Computed values

HSE06 run on Ruddlesden-Popper Zr₃Ba₄S₁₀ in No. 139, -1.5% uniaxial strain parallel to [110] finished: V/N = 26.1 Å³/atom
r2SCAN-L run on Al₅Zn₃Sr₂ in No. 115, under biaxial strain of -1.5% in the (110) plane finished: V/N = 20.5 Å³/atom